Calculated properties

| Formula | Space group | Theory | Thin-film extinction coefficient (k) at λ = 365 nm | Thin-film refractive index (n) at λ = 365 nm |
|---|---|---|---|---|
| Bi2O2Te | Amm2 | r2SCAN with the gap of HSE06, with independent particles | 2.23 | 3.72 |
| hexagonal U3O8 | - | r2SCAN, with independent particles | 0.91 | 3.07 |
| Ta3VMo2Si12 | C222 | r2SCAN, with independent particles | 2.39 | 3.97 |
| Ag3SnGe3SiP6 | Cm | r2SCAN with the gap of HSE06, with independent particles | 2.48 | 4.07 |
| Re2Os | P63/mmc | r2SCAN+rVV10, with independent particles | 3.76 | 3.32 |
| V3O8 | Cmmm | r2SCAN, with independent particles | 1.88 | 2.76 |
| HfTa7Ge8As7Se | P4mm | r2SCAN, with independent particles | 2.59 | 3.97 |
| Sc4SeS4 | C2/m | r2SCAN, with independent particles | 0.83 | 2.93 |
| TaRu3B | Pm-3m | r2SCAN, with independent particles | 3.99 | 3.35 |
| RhVO4 | I41md | r2SCAN+U with the gap of HSE06, with independent particles | 1.65 | 2.36 |
| RhIrSb2Se2 | P21 | r2SCAN with the gap of HSE06, with independent particles | 2.58 | 3.90 |
| Ca3Al2Sb4 | C2/c | r2SCAN with the gap of HSE06, with independent particles | 2.27 | 3.82 |
| TiRe2Al | Fm-3m | r2SCAN, with independent particles | 2.51 | 4.35 |
| TiSn5O3 | P21 | r2SCAN, with independent particles | 2.49 | 3.10 |
| HfTa3Ge4As3Se | P4mm | r2SCAN, with independent particles | 2.53 | 3.87 |
| Bi2PoO2 | I4/mmm | r2SCAN, with independent particles | 2.41 | 3.25 |
| BaScO3 | Pm-3m | r2SCAN, with independent particles | 0.01 | 1.71 |
| Co2Be9Si | P-4m2 | r2SCAN with the gap of HSE06, with independent particles | 2.91 | 3.98 |
| Hf2TiIr3Bi2Sb | I-4m2 | r2SCAN with the gap of HSE06, with independent particles | 2.62 | 4.12 |
| InSn3As | P-42m | r2SCAN, with independent particles | 2.68 | 3.67 |
| Sc4SnSb3 | Pm-3m | r2SCAN, with independent particles | 2.46 | 2.69 |
| W4Ni4BeB3 | Pm | r2SCAN, with independent particles | 2.96 | 3.04 |
| Pt3Se4 | R-3m | r2SCAN+D4, with independent particles | 2.42 | 1.79 |
| ScIr3B | Pbam | r2SCAN, with independent particles | 3.19 | 2.93 |
| LaW2Al4 | I4/mmm | r2SCAN, with independent particles | 2.51 | 2.48 |
| Ca3Mg2Al4Si4P2 | C2/m | r2SCAN, with independent particles | 2.68 | 3.71 |
| NiPd3O4 | Cmmm | r2SCAN+U, with independent particles | 1.52 | 2.57 |
| perovskite SrRhO3 | Pnma | r2SCAN, with independent particles | 1.16 | 1.61 |
| WRe2C2 | P63/mmc | r2SCAN, with independent particles | 2.79 | 4.32 |
| Sc2MgIr2Sb2 | I-42d | r2SCAN with the gap of HSE06, with independent particles | 2.15 | 3.67 |
| BaAlSi | P4/nmm | r2SCAN, with independent particles | 2.92 | 2.66 |
| Ni3O4 | Cmmm | r2SCAN+U with the gap of HSE06, with independent particles | 0.91 | 3.24 |